| Compound | Space group | System | Theory | Remark | Result |
|---|---|---|---|---|---|
| amorphous InGaZnO4 of low density (4.75 g/cm³) | - | O atom (bonded to 1 In and 2 Zn at 1.92 to 2.05 Å), defect-free, quenched sample 4 | r²SCAN | such values missed their lab check; a learned potential made the glass | oxygen-17 quadrupolar coupling C_Q 3.22 MHz; EFG tensor asymmetry 0.88 |
| initially bare rutile TiO2(110), after adsorbing 3.5 HF per nm² | - | 1.15 nm² cell | r2SCAN+rVV10 | a rebuilt layer, which a real surface needn't reach; from a provisional projection; sensitive to the slab's thickness | mean ICOHP of the intact Ti–O back bonds before modification, for surface Ti bonded to 1 F of the added atoms -4.09 eV; ICOHP_avg,after of retained Ti–O back bonds for surface Ti coordinated by 1 added F -4.21 eV |
| CHNH adsorbed on Al-terminated Al3Ti(110) | - | - | optB88-vdW//rev-vdW-DF2 | the same calculation in rev-vdW-DF2 missed its lab check | ΔE<sub>form</sub> with CH<sub>4</sub>, NH<sub>3</sub> and H<sub>2</sub> gases as the energy reference 1.15 eV |
| t-Hf<sub>0.5</sub>Zr<sub>0.5</sub>O<sub>2</sub>:Sc (P42/nmc) with 6.25% Sc on the cation sublattice and 1.56% charge-compensating V_O on the O sublattice | - | epitaxially strained to the (111) plane of the polar phase at +1% biaxial strain, in its own lowest-energy orientation, single Hf<sub>15</sub>Zr<sub>15</sub>Sc<sub>2</sub>O<sub>63</sub> SQS | LDA | not checked against measurements | calculated electronic band gap (counting any defect levels) 4.05 eV |
| amorphous SiO<sub>2</sub> surface bearing 4.1 Si-CH<sub>3</sub> groups per square nanometer | - | etch step (*O)3Si(CH3) + HF(g) + H2O(g) → (*O)2SiF(CH3) + *OH + H2O(g) (HF breaking the Si-O back bond, with H2O as the proton's relay), reaction site: Si, initial bonds to O: 1.62, 1.64 and 1.67 Å, to C: 1.85 Å, bond broken: 1.62 Å, cell area: 1.45 nm² | r2SCAN+rVV10 | may include the release of crowding strain; one patch of a glass that a learned potential made; one site of one small amorphous model | zero-point contribution to ΔE<sub>rxn</sub> from separated reactants to separated products 0.08 eV |
| SiF<sub>2</sub> adsorbed on hydroxylated m-ZrO<sub>2</sub>(-111), 4.5 bridging OH nm⁻² | - | intact molecule, surface coverage 0.75 nm^-2 | r2SCAN+rVV10 | a bond of the surface opens | shortest Si-Zr bond length between adsorbate and surface 2.74 angstrom; shortest F-Zr bond length between adsorbate and surface 2.42 angstrom; shortest Si-O bond length between adsorbate and surface 1.76 angstrom; maximum change in Si–F bond length upon adsorption 0.113 angstrom |
| orthorhombic antipolar ZrO<sub>2</sub> (space group No. 61, Pbca) containing strontium on 3.12% of its cation sites and charge-balancing oxygen vacancies on 1.56% of its O sites | - | epitaxially strained to the (111) plane of the polar phase at -2% biaxial strain, in its own lowest-energy orientation, single Zr<sub>31</sub>SrO<sub>63</sub> SQS | r2SCAN+rVV10 | not checked against measurements | ΔE relative to the polar Pca2_1 film -22.2 meV per formula unit |
| lone copper adatom on a pseudomorphic Rh monolayer film on Ru(0001) | - | - | r2SCAN+rVV10 | not checked against measurements; the added element's arrangement is assumed | activation energy for adatom hopping along the easiest direction 0.105 eV |
| free-standing (-111) slab of monoclinic (P21/c) Hf<sub>0.5</sub>Zr<sub>0.5</sub>O<sub>2</sub> with 6 cation layers | - | Hf and Zr in alternate planes, bare, doped with 1 La for Hf and 1 interstitial H per 44 Å² cell, dopants in the outermost cation layer | r2SCAN+rVV10 | not checked against measurements | average ECN of La 5.9; average bond length around lanthanum 2.387 angstrom; average net Bader charge per La atom 2.16 e; minimum La–H distance 3.38 angstrom; avg. bond-vector change (far from dopants) 0.01 angstrom |
| rock salt-type AlN:Zn,Hf (16.7% Zn, 16.7% Hf, relative to all cations) | - | fully relaxed, single Al<sub>32</sub>Zn<sub>8</sub>Hf<sub>8</sub>N<sub>48</sub> SQS | r²SCAN | not checked against measurements | lattice parameter a 4.205 angstrom |
| gas-phase reaction e + Rh(N<sub>2</sub>) → N<sub>2</sub>⁺ + Rh + 2e | - | - | r2SCAN-D4//ωB97X-D3(BJ) | not checked against measurements; a ground state's spin is unsure; an atom's spin-orbit lowering may be too small | 0 K thermochemical threshold energy 16.59 eV |
| wurtzite OZn | P6<sub>3</sub>mc, no. 186 | Zn-site As (As<sub>Zn</sub>) | HSE06 | this charge state isn't settled | nearest-neighbour distance d<sub>NN</sub> of As (neighbour: O), charge +3 1.70 angstrom; displacement of As from the lattice site in charge state +3 0.02 angstrom; nearest-neighbour distance d<sub>NN</sub> of As (neighbour: O), charge +1 1.82 angstrom; displacement of As from the lattice site in charge state +1 0.14 angstrom |
| OH-covered wurtzite CoO(0001) (5.7 bridging OH/nm²) as a model for the native oxide on Co | - | bis(ethylcyclopentadienyl)ruthenium adsorbed on a full inhibitor layer of butanethiol (bound by BuSH + OH* → C4H9S* + H2O; 5.7 per nm²), 1.40 nm² supercell, gas pressure 10 Pa | transition-state theory on optB88-vdW//r2SCAN+rVV10 | not checked against measurements; this method nearly closes the oxide's gap; with estimated vibrations | log10 of the equilibrium site occupancy (fraction of sites) by the intact molecule at 250 °C, neglecting reactions -8.5 |
| amorphous silicon oxycarbide with 9% C and no H (modelled as Si42C10O64) | - | reaction Si-C + H2O → Si-OH + H-C of one molecule with one Si-C bond, at one 1.98 Å bond picked for a low product, with the attacked Si bonded to 3 O and 1 C, and the leaving C to 4 Si at angles of 108°, 108° and 120° to the bond | r2SCAN+rVV10 | this method missed its lab check on reaction energies; the glass is a bond-switching model | E(product) − E(empty glass) − E(free molecule) -2.11 eV |
| fluorinated β-Ga<sub>2</sub>O<sub>3</sub> (010) surface with an F coverage of 11.6 nm⁻² | - | reaction Ga(NMe2)2* + F* → Ga vacancy + GaF(NMe2)2(g) at a top Ga atom (originally bonded to 3 F and 2 O), simulation cell with a 1.37 nm² cross-section parallel to the surface | r2SCAN+rVV10 | not checked against measurements; a state may be metastable; the surface is metastable, as it has a lower form | ΔE<sub>des</sub> of the etch product 5.74 eV |
| CsCl-type NiAl(110) with 4.3 Cl atoms per nm², deposited at random and annealed | - | mean of 2 samples, 93 Å² surface cell | r²SCAN | - | mean Al-Cl nearest-neighbour distance for bonds between added atoms and the substrate 2.33 angstrom; mean Ni-Cl nearest-neighbour distance for bonds between added atoms and the substrate 2.42 angstrom |